Formula & Case & Theory & Remark & Quadrupole coupling C_Q of ⁷¹Ga [MHz] & Field-gradient asymmetry η \\
\hline
InGaZnO4 (amorphous, quench rate = 270 K/ps) & Ga atom (bonded to 4 O; 3.54 Å from the defect) at an O vacancy holding one H (charge +1; as H on metal; the missing O was bonded to 2 In, 1 Ga and 1 Zn; nearest metals In at 2.0 Å, Zn at 2.2 Å, In at 2.8 Å, Ga at 3.3 Å and Ga at 3.5 Å) & DFT (r2SCAN) & such values missed their lab check; a learned potential made the glass; includes a lasting rearrangement of the glass & 18.2 & 0.44 \\